PET-OMAD-S (machine-learned potential) run on orthorhombic C3Si7 (space group #44) finished: ΔEf = 0.07 eV atom⁻¹
GFN1-xTB (tight binding) run on rhombohedral Ge3C (space group #160), neutral missing Ge atom (next to 1 C), 28 atoms per supercell finished: N(E) within ~0.4 eV of EF = 0.201 states/eV per atom
rVV10 run on trigonal GeBi2Sb2Te7 (space group #156), neutral Sb-on-Te antisite (site 5 of 7), 36 atoms per supercell finished: average outward displacement of the defect's nearest neighbors = -0.084 Å, largest atomic shift in the host crystal = 0.126 Å
PBEsol run on orthorhombic WTiS4 (space group #74) finished: N(E) within ~0.4 eV of EF = 0.480 states/eV per atom